Computed values

Ga2Sm (No. 191) / DFT (r2SCAN) / unscreened Drude ħω_p: 4.63 eV / lowest principal unscreened plasma frequency: 4.14 eV / lowest plasmon energy ħω_pl: 13.91 eV / solar absorptance of an opaque sample: 51 % / luminous transmittance of a 10 nm thick film: 28 % / bandwidth of hyperbolic dispersion: 0.00 eV
Hf3Sc2Zn2 (No. 160) / DFT (r2SCAN) / shortest Hf–Zn distance: 2.76 Å / shortest Hf–Hf bond length: 2.78 Å / shortest Sc–Zn distance: 2.83 Å